Relaxed structures from a DFT study of As on Si's site at the 90° Shockley partial in Si (Fd-3m)

They can include metastable forms and reference structures, such as a clean host or a free molecule. Learned potentials proposed many of the starting structures, and made any amorphous part.

The defect in the dipole's cell (AsSi575, charge -1), relaxed in r2SCAN:
576
Lattice="18.8433 -18.9121 -0.0004 21.0148 18.9121 -0.0003 0 0 15.3992" pbc="T T T"
Si 16.454 -12.995 0.038
Si 23.083 -12.992 0.044
Si 18.669 -12.206 0.035
Si 25.254 -12.157 0.039
Si 11.925 -9.863 0.026
Si 7.476 -6.663 0.047
Si 9.705 -5.793 0.043
Si 30.705 3.344 0.046
Si 30.709 5.768 0.034
Si 32.94 6.646 0.039
Si 26.253 9.053 0.002
Si 28.495 9.848 0.028
Si 15.162 12.183 0.023
Si 21.754 12.21 0.033
Si 17.339 13.006 0.032
Si 23.97 12.997 0.044
Si 21.01 -16.153 0.093
Si 16.551 -15.355 0.074
Si 9.697 -3.376 0.065
Si 31.753 -2.861 0.091
Si 5.07 -2.75 0.103
Si 35.354 2.752 0.081
Si 8.649 2.9 0.128
Si 4.341 3.567 0.098
Si 17.244 15.358 0.078
Si 23.874 15.357 0.083
Si 19.421 16.163 0.083
Si 37.938 -0.392 0.151
Si 2.489 0.402 0.18
Si 35.672 0.394 0.189
Si 31.224 -0.585 0.346
Si 4.745 -0.393 0.253
Si 9.095 0.621 0.528
Si 11.361 0.631 1.424
Si 29.001 -0.593 1.495
Si 15.737 -0.395 1.698
Si 26.423 -3.586 1.831
Si 13.147 -3.476 1.824
Si 19.89 -3.543 1.841
Si 28.633 -2.888 1.809
Si 15.446 -2.742 1.824
Si 22.122 -2.737 1.84
Si 22.357 -0.383 1.804
Si 17.997 0.396 1.769
Si 24.594 0.412 1.776
Si 18.28 2.745 1.824
Si 24.95 2.752 1.849
Si 11.776 2.913 1.785
Si 20.516 3.549 1.841
Si 13.99 3.6 1.806
Si 14.052 5.939 1.846
Si 15.29 -9.846 1.925
Si 21.944 -9.845 1.921
Si 28.519 -9.794 1.872
Si 17.521 -9.059 1.917
Si 24.139 -9.037 1.913
Si 30.734 -6.785 1.87
Si 17.554 -6.696 1.879
Si 24.158 -6.694 1.878
Si 13.082 -5.858 1.878
Si 19.785 -5.903 1.875
Si 26.362 -5.923 1.86
Si 27.252 3.489 1.856
Si 20.628 5.909 1.873
Si 27.327 5.864 1.896
Si 16.257 6.709 1.867
Si 22.862 6.699 1.885
Si 9.686 6.802 1.864
Si 16.278 9.054 1.902
Si 22.897 9.062 1.919
Si 11.903 9.813 1.872
Si 25.13 9.845 1.931
Si 18.476 9.856 1.914
Si 17.693 -16.145 2.006
Si 19.891 -15.352 2.008
Si 13.086 -13.03 1.969
Si 19.785 -12.996 1.965
Si 15.313 -12.217 1.957
Si 21.982 -12.2 1.962
Si 10.812 -9.034 1.953
Si 10.826 -6.628 1.956
Si 32.908 -5.961 1.951
Si 6.321 -5.891 1.977
Si 32.843 -3.626 2.005
Si 6.249 -3.518 2.014
Si 34.981 -2.753 2.006
Si 8.469 -2.651 2.025
Si 31.944 2.64 1.998
Si 5.442 2.769 2.032
Si 34.167 3.509 1.995
Si 7.569 3.663 2.04
Si 7.509 5.995 1.97
Si 29.593 6.614 1.952
Si 29.609 9.021 1.953
Si 18.439 12.211 1.951
Si 25.108 12.215 1.963
Si 20.638 13.004 1.962
Si 20.536 15.36 2.001
Si 22.734 16.151 2.013
Si 1.41 -0.401 2.091
Si 34.59 -0.409 2.132
Si 39.011 0.406 2.074
Si 32.282 0.284 2.247
Si 5.817 0.422 2.199
Si 8.093 -0.312 2.386
Si 12.372 -0.304 3.421
Si 28.008 0.308 3.484
Si 25.719 -0.39 3.647
Si 14.663 0.407 3.598
Si 25.415 -2.737 3.748
Si 12.024 -2.647 3.741
Si 19.059 -0.398 3.711
Si 21.304 0.411 3.731
Si 14.993 2.752 3.725
Si 10.774 3.761 3.736
Si 18.636 -9.844 3.847
Si 25.225 -9.822 3.842
Si 14.166 -9.054 3.846
Si 20.85 -9.049 3.841
Si 27.421 -9.045 3.8
Si 14.195 -6.672 3.808
Si 20.881 -6.691 3.804
Si 27.422 -6.726 3.786
Si 29.64 -6.046 3.783
Si 16.448 -5.904 3.799
Si 23.094 -5.886 3.799
Si 29.641 -3.742 3.75
Si 16.546 -3.541 3.757
Si 23.195 -3.53 3.766
Si 18.805 -2.751 3.763
Si 28.382 2.65 3.764
Si 21.597 2.761 3.768
Si 17.215 3.542 3.751
Si 23.858 3.55 3.778
Si 17.321 5.899 3.788
Si 23.965 5.912 3.81
Si 10.779 6.067 3.777
Si 12.998 6.745 3.777
Si 19.537 6.7 3.801
Si 26.22 6.678 3.824
Si 13 9.065 3.798
Si 19.57 9.058 3.835
Si 15.196 9.844 3.831
Si 21.786 9.85 3.847
Si 21.012 -16.152 3.939
Si 16.553 -15.353 3.923
Si 16.455 -12.993 3.887
Si 23.085 -12.991 3.892
Si 18.67 -12.204 3.884
Si 25.256 -12.155 3.888
Si 11.927 -9.858 3.876
Si 7.476 -6.662 3.897
Si 9.705 -5.792 3.893
Si 9.697 -3.375 3.915
Si 5.072 -2.751 3.95
Si 35.355 2.753 3.93
Si 30.722 3.364 3.899
Si 4.344 3.569 3.945
Si 30.715 5.782 3.887
Si 32.945 6.655 3.89
Si 26.253 9.056 3.855
Si 28.495 9.85 3.879
Si 15.164 12.179 3.869
Si 21.755 12.21 3.88
Si 17.34 13.006 3.88
Si 23.971 12.996 3.892
Si 17.241 15.359 3.923
Si 23.876 15.356 3.93
Si 19.42 16.162 3.931
Si 31.77 -2.877 3.952
Si 37.939 -0.393 4.002
Si 2.497 0.404 4.015
Si 35.671 0.395 4.041
Si 8.648 2.899 3.978
Si 4.75 -0.393 4.095
Si 31.311 -0.596 4.305
Si 9.093 0.621 4.379
Si 29.069 -0.605 5.327
Si 11.359 0.631 5.275
Si 15.733 -0.395 5.552
Si 22.406 -0.383 5.64
Si 17.991 0.398 5.626
Si 24.67 0.403 5.601
Si 11.775 2.913 5.636
Si 28.52 -9.791 5.722
Si 30.735 -6.777 5.72
Si 17.558 -6.692 5.729
Si 24.165 -6.688 5.727
Si 13.082 -5.857 5.728
Si 19.79 -5.899 5.725
Si 26.37 -5.916 5.708
Si 26.435 -3.577 5.677
Si 13.146 -3.476 5.675
Si 19.898 -3.54 5.691
Si 28.652 -2.89 5.658
Si 15.444 -2.742 5.675
Si 22.134 -2.733 5.689
Si 18.278 2.747 5.676
Si 24.969 2.75 5.693
Si 27.273 3.477 5.7
Si 13.988 3.601 5.658
Si 20.514 3.552 5.695
Si 14.05 5.941 5.699
Si 20.627 5.911 5.725
Si 27.336 5.858 5.741
Si 16.256 6.709 5.717
Si 22.86 6.701 5.738
Si 9.686 6.804 5.714
Si 11.903 9.819 5.722
Si 13.092 -13.021 5.819
Si 19.79 -12.992 5.814
Si 15.319 -12.212 5.808
Si 21.987 -12.196 5.811
Si 15.294 -9.841 5.775
Si 21.948 -9.841 5.77
Si 17.525 -9.055 5.767
Si 10.813 -9.031 5.803
Si 24.144 -9.032 5.763
Si 10.826 -6.626 5.807
Si 32.917 -5.974 5.803
Si 6.32 -5.89 5.827
Si 34.182 3.519 5.846
Si 7.509 5.996 5.82
Si 29.597 6.62 5.804
Si 29.609 9.025 5.805
Si 16.279 9.053 5.752
Si 22.896 9.063 5.77
Si 25.129 9.846 5.783
Si 18.477 9.855 5.763
Si 18.443 12.208 5.797
Si 25.107 12.216 5.814
Si 20.642 13.002 5.809
Si 20.542 15.357 5.845
Si 17.703 -16.141 5.852
Si 19.898 -15.348 5.856
Si 32.86 -3.643 5.859
Si 6.248 -3.517 5.863
Si 34.993 -2.757 5.86
Si 8.468 -2.651 5.875
Si 1.433 -0.399 5.928
Si 39.048 0.413 5.903
Si 31.96 2.653 5.856
Si 5.441 2.769 5.881
Si 7.568 3.664 5.889
Si 22.739 16.151 5.859
Si 34.63 -0.409 6.003
Si 5.812 0.422 6.047
Si 8.09 -0.312 6.236
Si 32.341 0.312 6.177
Si 12.367 -0.304 7.272
Si 28.082 0.302 7.36
Si 14.658 0.407 7.449
Si 25.772 -0.39 7.497
Si 27.427 -6.718 7.638
Si 29.645 -6.035 7.637
Si 16.451 -5.902 7.648
Si 23.101 -5.88 7.649
Si 29.654 -3.729 7.611
Si 16.55 -3.539 7.606
Si 23.209 -3.523 7.615
Si 18.811 -2.75 7.611
Si 25.433 -2.733 7.599
Si 12.022 -2.648 7.591
Si 19.078 -0.398 7.553
Si 21.336 0.407 7.569
Si 28.403 2.652 7.616
Si 14.992 2.751 7.575
Si 21.606 2.759 7.614
Si 17.213 3.543 7.602
Si 23.87 3.544 7.624
Si 10.772 3.762 7.587
Si 17.32 5.901 7.639
Si 10.779 6.068 7.628
Si 12.996 6.751 7.628
Si 16.464 -12.986 7.736
Si 23.086 -12.989 7.743
Si 18.677 -12.198 7.733
Si 25.257 -12.152 7.738
Si 11.93 -9.854 7.727
Si 18.642 -9.839 7.696
Si 25.228 -9.818 7.693
Si 14.169 -9.05 7.696
Si 20.856 -9.044 7.69
Si 27.424 -9.039 7.65
Si 7.474 -6.661 7.747
Si 14.197 -6.669 7.658
Si 20.887 -6.686 7.654
Si 9.704 -5.792 7.744
Si 30.722 5.789 7.74
Si 23.97 5.907 7.657
Si 19.535 6.702 7.652
Si 26.226 6.67 7.671
Si 32.952 6.66 7.741
Si 12.998 9.073 7.651
Si 19.569 9.06 7.685
Si 26.255 9.051 7.703
Si 15.198 9.841 7.682
Si 21.785 9.852 7.698
Si 28.494 9.851 7.729
Si 15.17 12.174 7.722
Si 21.755 12.211 7.732
Si 17.348 12.998 7.728
Si 23.97 12.998 7.743
Si 21.013 -16.151 7.789
Si 16.568 -15.345 7.771
Si 9.695 -3.375 7.766
Si 31.791 -2.879 7.799
Si 5.071 -2.75 7.8
Si 38.004 -0.389 7.83
Si 35.375 2.763 7.777
Si 8.647 2.9 7.828
Si 30.74 3.373 7.755
Si 4.344 3.57 7.795
Si 17.26 15.348 7.767
Si 23.875 15.358 7.78
Si 19.435 16.16 7.776
Si 4.747 -0.392 7.947
Si 2.494 0.404 7.868
Si 35.772 0.417 7.857
Si 31.362 -0.6 8.186
Si 9.089 0.621 8.229
Si 11.355 0.631 9.126
Si 29.112 -0.578 9.254
Si 15.736 -0.395 9.396
Si 26.449 -3.565 9.534
Si 13.146 -3.475 9.524
Si 19.903 -3.538 9.538
Si 28.667 -2.867 9.518
Si 15.445 -2.742 9.523
Si 22.14 -2.732 9.537
Si 22.426 -0.383 9.486
Si 17.996 0.397 9.465
Si 24.701 0.396 9.455
Si 18.281 2.747 9.522
Si 24.978 2.745 9.542
Si 11.774 2.913 9.486
Si 13.987 3.601 9.507
Si 20.517 3.551 9.539
Si 14.05 5.94 9.547
Si 15.298 -9.838 9.624
Si 21.951 -9.838 9.62
Si 28.521 -9.786 9.573
Si 17.528 -9.053 9.616
Si 24.146 -9.028 9.613
Si 30.733 -6.76 9.579
Si 17.56 -6.69 9.578
Si 24.17 -6.682 9.578
Si 13.083 -5.857 9.578
Si 19.793 -5.897 9.574
Si 26.376 -5.906 9.56
Si 27.282 3.469 9.553
Si 20.628 5.91 9.572
Si 27.34 5.851 9.591
Si 16.256 6.709 9.568
Si 22.862 6.699 9.584
Si 9.687 6.808 9.565
Si 16.279 9.053 9.605
Si 22.897 9.062 9.618
Si 11.902 9.831 9.575
Si 25.13 9.845 9.631
Si 18.477 9.855 9.615
Si 17.704 -16.141 9.705
Si 19.899 -15.347 9.707
Si 13.103 -13.016 9.668
Si 19.792 -12.991 9.665
Si 15.327 -12.208 9.657
Si 21.988 -12.194 9.661
Si 10.814 -9.031 9.654
Si 10.826 -6.626 9.657
Si 32.923 -5.974 9.655
Si 6.319 -5.89 9.678
Si 32.882 -3.644 9.703
Si 6.247 -3.517 9.714
Si 35.02 -2.765 9.699
Si 8.466 -2.65 9.726
Si 31.992 2.652 9.701
Si 5.441 2.77 9.732
Si 34.201 3.527 9.695
Si 7.568 3.665 9.74
Si 7.509 5.998 9.67
Si 29.598 6.62 9.654
Si 29.61 9.026 9.654
Si 18.443 12.208 9.652
Si 25.106 12.216 9.663
Si 20.642 13.003 9.662
Si 20.543 15.359 9.7
Si 22.739 16.152 9.712
Si 1.431 -0.397 9.787
Si 34.771 -0.408 9.798
Si 39.046 0.413 9.768
Si 32.555 0.337 9.918
Si 5.809 0.422 9.9
Si 8.087 -0.312 10.087
Si 12.37 -0.304 11.12
Si 28.093 0.286 11.293
Si 14.662 0.407 11.296
Si 12.023 -2.647 11.441
Si 19.074 -0.398 11.394
Si 25.783 -0.391 11.373
Si 21.327 0.408 11.404
Si 14.994 2.751 11.423
Si 17.216 3.542 11.45
Si 10.772 3.762 11.436
Si 18.64 -9.841 11.546
Si 25.229 -9.815 11.543
Si 14.167 -9.053 11.545
Si 20.854 -9.045 11.54
Si 27.426 -9.032 11.5
Si 14.196 -6.671 11.507
Si 20.886 -6.687 11.503
Si 27.428 -6.709 11.491
Si 29.643 -6.006 11.496
Si 16.45 -5.903 11.497
Si 23.1 -5.88 11.499
Si 29.647 -3.69 11.485
Si 16.549 -3.54 11.454
Si 23.21 -3.523 11.466
Si 18.81 -2.75 11.457
Si 25.434 -2.732 11.457
Si 28.397 2.641 11.477
Si 21.605 2.759 11.46
Si 23.869 3.544 11.468
Si 17.321 5.899 11.488
Si 23.969 5.907 11.504
Si 10.779 6.068 11.477
Si 12.997 6.748 11.476
Si 19.537 6.7 11.501
Si 26.225 6.67 11.518
Si 13 9.069 11.497
Si 19.57 9.059 11.536
Si 15.198 9.843 11.535
Si 21.786 9.851 11.547
Si 21.012 -16.15 11.642
Si 16.564 -15.35 11.623
Si 16.461 -12.99 11.588
Si 23.087 -12.988 11.593
Si 18.675 -12.201 11.584
Si 25.258 -12.15 11.588
Si 11.929 -9.858 11.576
Si 7.475 -6.662 11.597
Si 9.704 -5.792 11.594
Si 9.695 -3.375 11.615
Si 31.808 -2.888 11.636
Si 35.371 2.757 11.631
Si 30.73 3.357 11.594
Si 4.343 3.571 11.647
Si 30.722 5.777 11.582
Si 32.951 6.654 11.588
Si 26.254 9.051 11.551
Si 28.494 9.85 11.579
Si 15.168 12.178 11.578
Si 21.754 12.211 11.583
Si 17.346 13.001 11.582
Si 23.97 12.997 11.593
Si 17.256 15.352 11.627
Si 23.874 15.357 11.633
Si 19.432 16.162 11.632
Si 5.07 -2.749 11.652
Si 37.989 -0.388 11.7
Si 2.49 0.404 11.727
Si 35.747 0.407 11.742
Si 8.647 2.9 11.678
As 31.353 -0.548 11.826
Si 4.745 -0.392 11.801
Si 9.09 0.621 12.079
Si 11.358 0.63 12.975
Si 15.738 -0.396 13.245
Si 29.02 -0.543 13.278
Si 22.392 -0.382 13.329
Si 17.998 0.396 13.313
Si 24.647 0.401 13.291
Si 11.775 2.913 13.335
Si 28.52 -9.79 13.421
Si 30.732 -6.774 13.42
Si 17.556 -6.694 13.427
Si 24.16 -6.693 13.429
Si 13.082 -5.858 13.427
Si 19.788 -5.901 13.423
Si 26.362 -5.917 13.414
Si 26.436 -3.581 13.389
Si 13.147 -3.476 13.374
Si 19.897 -3.541 13.387
Si 28.635 -2.843 13.396
Si 15.446 -2.742 13.372
Si 22.131 -2.734 13.384
Si 18.281 2.745 13.371
Si 24.963 2.745 13.392
Si 20.518 3.549 13.387
Si 27.267 3.475 13.399
Si 13.989 3.6 13.355
Si 14.051 5.939 13.395
Si 20.628 5.909 13.422
Si 27.333 5.854 13.44
Si 16.257 6.708 13.418
Si 22.862 6.698 13.433
Si 9.686 6.805 13.413
Si 11.903 9.821 13.419
Si 13.089 -13.032 13.518
Si 19.788 -12.994 13.516
Si 15.315 -12.217 13.507
Si 21.984 -12.198 13.512
Si 15.292 -9.845 13.474
Si 21.945 -9.844 13.47
Si 17.523 -9.058 13.466
Si 10.812 -9.034 13.502
Si 24.14 -9.035 13.463
Si 10.826 -6.628 13.506
Si 32.91 -5.961 13.501
Si 6.319 -5.89 13.527
Si 31.949 2.639 13.544
Si 34.174 3.506 13.543
Si 7.509 5.996 13.519
Si 29.596 6.611 13.499
Si 29.61 9.02 13.502
Si 16.279 9.053 13.455
Si 22.897 9.062 13.468
Si 25.13 9.844 13.48
Si 18.477 9.855 13.465
Si 18.441 12.209 13.504
Si 25.107 12.215 13.513
Si 20.64 13.003 13.513
Si 17.699 -16.144 13.558
Si 19.895 -15.35 13.559
Si 32.862 -3.625 13.569
Si 6.247 -3.517 13.565
Si 35 -2.754 13.554
Si 8.467 -2.65 13.576
Si 1.422 -0.399 13.646
Si 39.033 0.41 13.633
Si 5.441 2.769 13.583
Si 7.568 3.664 13.59
Si 20.539 15.359 13.553
Si 22.736 16.151 13.564
Si 34.635 -0.407 13.654
Si 32.349 0.296 13.805
Si 5.81 0.422 13.752
Si 8.089 -0.312 13.938
Si 12.373 -0.305 14.97
Si 27.862 0.326 15.118
Si 14.665 0.406 15.145
Si 19.068 -0.399 15.248
Si 25.63 -0.391 15.243
Si 27.418 -9.048 15.35
Si 27.417 -6.73 15.337
Si 29.635 -6.053 15.34
Si 16.448 -5.905 15.347
Si 23.089 -5.889 15.349
Si 29.635 -3.753 15.309
Si 16.547 -3.541 15.304
Si 23.187 -3.534 15.317
Si 18.808 -2.752 15.308
Si 25.403 -2.744 15.303
Si 12.024 -2.648 15.29
Si 21.318 0.408 15.261
Si 28.353 2.647 15.333
Si 14.995 2.751 15.272
Si 21.6 2.759 15.312
Si 17.217 3.541 15.299
Si 23.861 3.546 15.319
Si 10.774 3.762 15.286
Si 17.322 5.898 15.338
Si 10.78 6.068 15.326
Si 12.998 6.747 15.325
Si 13 9.068 15.345
Si 18.635 -9.846 15.396
Si 25.223 -9.824 15.392
Si 14.164 -9.057 15.395
Si 20.849 -9.051 15.39
Si 14.194 -6.674 15.357
Si 20.877 -6.693 15.354
Si 23.967 5.908 15.355
Si 19.537 6.7 15.351
Si 26.222 6.673 15.367
Si 19.57 9.058 15.386
Si 15.195 9.847 15.382
Si 21.786 9.85 15.397
